First-principles data

At the DFT (PBEsol) level, the (0 0 1) surface of Zr₂CoGe [P2₁/m, No. 11] (6.9-Å-thick slab) shows a work function of 3.11 eV. At the hybrid DFT (HSE06) level, the (0 0 1) surface of Ta₃Zn₂N [P4₁32, No. 213] (3.5-Å-thick slab) (remark: doubtful: the k-mesh, or the interpolation on it, may be too coarse) shows a work function of 3.84 eV. At the DFT (r2SCAN) level, the (1 1 1) surface of Ti₆In₂O [Fm3̄m, No. 225] (14.3-Å-thick slab) shows a work function of 4.43 eV. According to r2SCAN+SOC, the (1 0 0) surface of CaPdCuGa₂ [I4̄m2, No. 119] (6.4-Å-thick slab) has a work function of 3.85 eV. According to DFT (r2SCAN), a (100) thin film of La₂Rh₂Pd (≈9-Å-thick layer, indices in the ordered crystal's lattice basis) has a work function of 2.96 eV. According to hybrid DFT (HSE06), the (112̄0) surface of PdNiCuIn₂ [P3m1, No. 156] (6.4-Å-thick slab) has a work function of 4.37 eV. At the BEEF-vdW level, the (1 1 0) surface of Ti₃Mo₂Pt [P4/mmm, No. 123] (4.4-Å-thick slab) shows a work function of 4.53 eV. At the r2SCAN+D3(BJ)-ATM level, the (110) surface of Sc5Ru4In [P4/mmm] (4.5 Å film) shows a work function of 3.49 eV. According to HSE12, the (101̄0) surface of MgRh₂ [P6₃/mmc, No. 194] (13.2-Å-thick slab) has a work function of 3.86 eV. According to HSE03, the (112̄0) surface of Ir₃Pt [R3̄m, No. 166] (5.5-Å-thick slab) has a work function of 5.25 eV. According to hybrid DFT (HSE06), the (0 0 1) surface of Fe₂Pd₆Au [Fmmm, No. 69] (11.7-Å-thick slab) (remark: doubtful: the cells may be in different spin or electronic states, so their differences needn't come from the stated change) has a work function of 4.62 eV. At the r2SCAN+SOC level, the (1 1 0) surface of CsCl-type VTc (6.3-Å-thick slab) shows a work function of 4.82 eV.